Calculated properties

Formula	Space group	System	Theory	Calculated electronic band gap [eV]
niobium tungsten oxide (NbWO4)	I-4m2	(1 0 0) surface plane, 8.0 Å film	RPBE	0.00
Ti	-	(10-10) film, about 13 Å thick, with Nb for the outermost Ti	LDA	0.00
KNaH2Se2	Pm	-	PBE0+D3(BJ)	4.08
barium tin sulfide (BaSnS2)	-	(010) surface slab, about 12 Å thick	HSE06@PBE	2.43